{"formula": "ScMg2Pd3", "sg": "P4/mmm", "xc": "DFT (r2SCAN)", "shear modulus G [GPa]": 24.0, "Young's modulus [GPa]": 66.9, "ν": 0.40, "density ρ [g cm⁻³]": 6.93, "bulk modulus −V(∂P/∂V) [GPa]": 106, "universal anisotropy index A^U": 8.2}
{"formula": "monoclinic La3Ag4In2", "sg": "No. 12", "xc": "DFT (r2SCAN)", "shear modulus G [GPa]": 18.8, "Young's modulus [GPa]": 51.0, "ν": 0.36, "density ρ [g cm⁻³]": 7.71, "bulk modulus −V(∂P/∂V) [GPa]": 53.8, "universal anisotropy index A^U": 1.0}
{"formula": "hexagonal ScCr6Si6", "sg": "No. 191", "xc": "DFT (r2SCAN)", "shear modulus G [GPa]": 136, "Young's modulus [GPa]": 335, "ν": 0.23, "density ρ [g cm⁻³]": 5.23, "bulk modulus −V(∂P/∂V) [GPa]": 204, "universal anisotropy index A^U": 0.12}
{"formula": "monoclinic Zr2Au6Zn", "sg": "No. 12", "xc": "DFT (r2SCAN)", "shear modulus G [GPa]": 36.5, "Young's modulus [GPa]": 101, "ν": 0.39, "density ρ [g cm⁻³]": 14.5, "bulk modulus −V(∂P/∂V) [GPa]": 145, "universal anisotropy index A^U": 3.2}